## CdIn$_2$SiO$_6$ (space group R3, #146), R3 ordered phase, 62% dissimilar pairs
SevenNet-0 (machine-learned potential) results
volume: 11.7 Å³/atom